Formula & Space group & Functional & Remark & Average volume per atom [A^3/atom] \\
\hline
Al2BP3 & Imm2 & HSE06 & - & 17.2 \\
orthorhombic Be2Ag4SiGeTe8 & Amm2, orthorhombic & BEEF-vdW & - & 29.9 \\
trigonal LaScPt2Ge2 & P-3m1, trigonal & PET-OMAD-S (machine-learned potential) & - & 19.4 \\
rhombohedral Fe6ZrGe4 & R-3m, rhombohedral & PBEsol & not the ground state & 12.7 \\
rhombohedral Ti2TaMo2 & R-3m, rhombohedral & r²SCAN & - & 16.4 \\
cubic Ti3Zn & Pm-3m, cubic & SG4 & - & 15.6 \\
Ta3IrRh2 & P4/mmm & PBEsol & - & 15.5 \\
hexagonal Zr3Nb3Sn2Pb & P-62m, hexagonal & PET-OMat-S (machine-learned potential) & - & 21.7 \\